Computed values

Crystal & Functional & Remark & Result \\
\hline
tetragonal Zr2Ni(110) grown on cubic Cu(111) & r2SCAN+rVV10 & - & work of separation 3.44 J/m²; shortest distance across 2.59 Å; contact potential -1.44 eV \\
tetragonal In(101) grown on rhombohedral CuAlO2(01-12) & r2SCAN+rVV10 & this method failed a lab check: work of separation & work of separation 0.604 J/m² \\
cubic TiN(100) grown on monoclinic GdTaO4(010) & r2SCAN+rVV10 & this method failed a lab check: work of separation & work of separation 0.747 J/m² \\
cubic Ag(110) grown on cubic MgAl2O4(110) & r2SCAN+rVV10 & this method failed a lab check: work of separation & work of separation 0.864 J/m² \\
cubic K3OI(100) grown on orthorhombic BiGaO3(001) & r2SCAN+rVV10 & - & work of separation 1.51 J/m²; shortest distance across 2.18 Å; interface dipole -3.62 eV \\
cubic ZrO2(111) grown on rhombohedral RbDyO2(0001) & r2SCAN+rVV10 & - & work of separation 0.283 J/m²; shortest distance across 3.35 Å; interface dipole 1.85 eV \\
Au(001) on BaF2(111) (fluorite structure) & r2SCAN+rVV10 & this method failed a lab check: a work of adhesion's change between two substrates & work of separation 0.470 J/m²; work of adhesion (at most twice the metal's surface energy) 0.465 J/m²; contact angle 132 degrees \\
cubic GaAs(110) grown on monoclinic GdTaO4(001) & r2SCAN+rVV10 & - & work of separation 0.601 J/m²; shortest distance across 1.94 Å; interface dipole 0.507 eV \\
cubic BeSe(110) grown on orthorhombic BeSiN2(010) & r2SCAN+rVV10 & - & work of separation 0.917 J/m²; shortest distance across 1.67 Å; interface dipole 0.211 eV \\
cubic ZnCr2O4(111) grown on rhombohedral Al4C3(0001) & r2SCAN+rVV10 & - & work of separation 0.675 J/m²; shortest distance across 1.77 Å; interface dipole 0.593 eV \\
rhombohedral IrF3(10-14) grown on cubic Ge(110) & r2SCAN+rVV10 & - & work of separation 2.99 J/m²; shortest distance across 1.91 Å; interface dipole 2.95 eV \\
Pd(111) on In2O3(0001) (corundum structure) & r2SCAN+rVV10 & this method failed a lab check: a work of adhesion's change between two substrates & work of separation 1.40 J/m²; work of adhesion (at most twice the metal's surface energy) 1.40 J/m²; contact angle 105 degrees \\